Calculated properties

With r2SCAN+rVV10, we obtain for the reaction Ge2H6 → GeH2(GeH3)* + H* on OH-terminated amorphous HfO2 (6.7 OH nm⁻²) (A = 1.19 nm² per cell) (remark: this method missed its lab check on barriers; one patch of a glass that a learned potential made; other bonds change too) an E_TS − E_IS, with the adsorbed state as initial state (IS) of 1.44 eV and an E_TS − E(separated reactants) of 0.81 eV. Calculations on the reaction MoO2(acac)2 → C10H13MoO6* + H* (by C-H scission; MoO2(acac)2 = bis(acetylacetonato)dioxomolybdenum) at a full inhibitor layer of butanethiol (bound by BuSH → C4H9S* + ½ H2; 6.1 per nm²) on bare W(110) (1.48 nm² cell) with optB88-vdW//r2SCAN+rVV10 (remark: not checked against measurements; from a constrained structure, not a true saddle) yield an E_TS − E(separated reactants) of 5.65 eV, an E_TS − E_IS, with the adsorbed state as initial state (IS) of 6.54 eV and a shift of the transition-state energy by the inhibitor, inhibited less uninhibited surface, each at its best site of 10.83 eV.